- Pd3Fe [Pm-3m], keeping the Ni3Fe lattice: MACE-MPA-0 (machine-learned potential) GH 190.8 GPa, VRH-averaged elastic modulus E 518.2 GPa, elastic stiffness coefficient c11 776.2 GPa, elastic stiffness coefficient c12 525.1 GPa, elastic stiffness coefficient c44 252.6 GPa, Poisson's ratio (Voigt–Reuss–Hill average) 0.358
- HfSSe, sheet: GGA-PBE in-plane ⟨Y2D⟩ 72.88 N/m
- SnSiGeO6 [P1], (001)-plane biaxial strain: -3%: r²SCAN cell length a 4.735 angstrom, unit cell dimension b 5.029 angstrom, c 5.835 angstrom, mass per unit volume 4.243 g/cm³, average nearest-neighbor distance ⟨dNN⟩ 1.695 angstrom, distance from germanium to the closest atom in its first coordination shell 1.730 angstrom
- BaCuTiO4 [I4mm]: LDA+U electronic DOS in a window of about ±0.2 eV centered on the Fermi energy 0.091 states/eV per atom
- Hf4AlN3 [P6_3/mmc]: GGA-PBE electronic DOS in a window of about ±0.4 eV centered on the Fermi energy 0.225 states/eV per atom
- Cu3PAs [P-6m2]: MACE-MPA-0 (machine-learned potential) mean atomic volume 18 Å³/atom
- InGa3S4 [P3m1]: vdW-DF-cx average electron effective mass 0.19 mₑ
- Fe15Co [Pm-3m], +2% [001] uniaxial strain: MEAM (force field) mean atomic volume 12 Å³/atom
- WMoSSe3 [Cm], under +3.6% shear between [010] and [100]: PBE+D3(BJ) E(ε) − E(0) 2.033 meV per atom, shearing stress (τ) 0.937 GPa
- LiSbO3 [R-3]: GGA-PBEsol (remark: without LO-TO splitting) highest-frequency Γ mode without LO–TO splitting 640 1/cm
- Fe2AsBr [P-6m2], at p = 10 GPa: GGA-PBEsol volume strain εV -13.18 %
- Hf2S3Se [P3m1], (0001)-plane biaxial strain: +3%: GGA-PBE computed direct gap Eg,dir 1.364 eV
- BiAgO2 [R-3m]: GGA-PBEsol computed bandgap 0.8 eV
- AuAlF4 [Cmmm]: r2SCAN+D3(BJ) computed bandgap 0.9 eV
- K2TaNbO6 [Fm-3m], at p = 5 GPa: HSE06@PBE computed direct gap Eg,dir 3.759 eV
- BaLa3Sb3S [P-6m2], at p = 1.5 GPa: PET-OMat-S (machine-learned potential) mean atomic volume 39 Å³/atom